{"compound": "amorphous InGaZnO4", "system": "Ga atom (bonded to 5 O; 2.99 Å from the defect) at an O vacancy (charge 0; the missing O was bonded to 2 Ga and 1 Zn; nearest metals Ga at 1.1 Å, Zn at 2.1 Å, Ga at 2.8 Å, Ga at 3.0 Å and Ga at 3.2 Å)", "method": "r²SCAN", "remark": "such values missed their lab check; a learned potential made the glass", "nuclear quadrupole coupling constant C_Q of ⁷¹Ga [MHz]": -15.6, "electric-field-gradient (EFG) asymmetry η": 0.70}